{"compound": "orthorhombic F4NiSr", "space_group": "Cmc21, no. 36", "method": "r2SCAN+U", "formation energy [eV per atom]": -3.27}